Calculated properties

Calculations on orthorhombic ordered MgS0.25Se0.5Te0.25 (space group Pmm2) with MS0 (remark: doubtful) yield a hole conductivity effective mass (directional harmonic mean) of 0.708 m_e.
Calculations on stannite Cu2ZnGeSe4 (space group I-42m) with PET-OMat-S (machine-learned potential) yield a formation energy from the elements of -0.4 eV/atom.
With HSE06, we obtain for Ge2BiNbO6 (space group R3) (remark: doubtful: it includes the strain energy of another functional's geometry) a formation energy from the elements of -1.5 eV/atom.
Calculations on rhombohedral AlMnO3 (space group R-3) with PET-OMat-S (machine-learned potential) (remark: not the ground state) yield an average volume per atom of 10 Å3/atom.
With B1WC, we obtain for hexagonal ordered Si0.5Sn0.5 (space group P-6m2) (1 GPa) a calculated band gap of 0.9 eV.
With PBEsol+SOC, we obtain for trigonal S2Se2SnW (space group P-3m1) a calculated band gap of 0.0 eV.
Calculations on rhombohedral Pb2S3Te2Zn3 (space group R3m) with r2SCAN yield an average volume per atom of 28 Å3/atom.
With MACE-MPA-0 (machine-learned potential), we obtain for rhombohedral Mg4OTe3 (space group R3m) a softest optical mode frequency at q = 0 (negative if unstable) of -213.3 cm^-1.